Simulation summary

At the r²SCAN level, the (001) surface of MnInAs (space group P4/nmm) shows a WF of 3.95 eV.
According to r²SCAN, the trigonal Co2 Ga2 Ni1 Zn1(11-20) surface (space group No. 164) has a WF of 4.79 eV.
According to r²SCAN, the tetragonal Ba1 Fe1 H1 Hf1 N2 P1 Sr1(001) surface (space group No. 129) has a WF of 1.13 eV.
At the r²SCAN level, the (100) surface of YMgCu4 (space group Cmmm) shows a WF of 3.66 eV.
According to r²SCAN, the tetragonal C1 Cr2 Si2 Th1(102) surface (space group No. 123) has a WF of 3.80 eV.
According to r²SCAN, the (011) surface of orthorhombic Mn2B (space group Fddd) has a WF of 4.08 eV.
According to r²SCAN, the rhombohedral Fe7 Nb4 Zr2(01-12) surface (space group No. 166) has a WF of 3.95 eV.
According to r²SCAN, the cubic Mo1 Si1(201) surface (space group No. 198) has a WF of 4.56 eV.
According to r²SCAN, the trigonal Co2 Ga3 Ni1(10-12) surface (space group No. 164) has a WF of 4.80 eV.
According to r2SCAN+rVV10, the orthorhombic Hg2 Po1 Te1(110) surface (space group No. 65) has a WF of 4.82 eV.
According to r²SCAN, the hexagonal Al1 C2 Mn2 Nb1(10-12) surface (space group No. 194) has a WF of 4.09 eV.
At the r²SCAN level, the orthorhombic N2 Ni1 Th3(101) surface (space group No. 63) (spin polarisation off) shows a WF of 2.59 eV.
According to r²SCAN, the orthorhombic Co1 Cr1 Er1 Si2(310) surface (space group No. 67) has a WF of 3.97 eV.
At the r²SCAN level, the tetragonal Al1 Fe2 Ge1(100) surface (space group No. 139) shows a WF of 4.50 eV.
According to r²SCAN, the rhombohedral Au1 In1 O4 Zn2(10-14) surface (space group No. 166) has a WF of 4.95 eV.
At the r²SCAN level, the orthorhombic B1 Co9(021) surface (space group No. 63) shows a WF of 4.21 eV.
At the r²SCAN level, the orthorhombic B4 Mn3(150) surface (space group No. 71) shows a WF of 4.59 eV.
At the r²SCAN level, the tetragonal Co4 Ge1 Mn3(112) surface (space group No. 123) shows a WF of 4.43 eV.
According to r²SCAN, the tetragonal Al2 Mn5 W1(111) surface (space group No. 123) has a WF of 4.20 eV.
According to r²SCAN, the trigonal Al2 Cr3 Ti1(10-12) surface (space group No. 164) has a WF of 3.94 eV.
At the r²SCAN level, the orthorhombic Al1 Cr1 Ga4 Ru6(010) surface (space group No. 71) shows a WF of 4.67 eV.
At the r²SCAN level, the trigonal Ba3 Ge2 Sn4(01-13) surface (space group No. 164) shows a WF of 3.57 eV.
According to r²SCAN, the tetragonal C1 Co1 Y1(101) surface (space group No. 131) has a WF of 2.82 eV.
At the r²SCAN level, the tetragonal Au1 Li8(101) surface (space group No. 139) shows a WF of 2.96 eV.
At the r²SCAN level, the spinel trinickel tetraselenide(211) surface shows a WF of 5.32 eV.
According to r²SCAN, the orthorhombic Fe1 Ni2(311) surface (space group No. 63) has a WF of 4.73 eV.
At the r²SCAN level, the tetragonal As1 Co4 Mn2 Sb1(112) surface (space group No. 123) shows a WF of 4.44 eV.
According to r²SCAN, the tetragonal Al1 Pt1 Sc2(102) surface (space group No. 123) has a WF of 3.73 eV.
According to r²SCAN, the tetragonal C1 Mn7 V1(110) surface (space group No. 123) has a WF of 4.39 eV.
At the r²SCAN level, the cubic Mn2 Ni1 Zn1(110) surface (space group No. 225) shows a WF of 4.45 eV.
At the r²SCAN level, the (011) surface of Y2CrNiSi4 (space group Pmmn) shows a WF of 3.44 eV.
At the r²SCAN level, the (100) surface of YNiSb (space group F-43m) (no spin) shows a WF of 3.35 eV.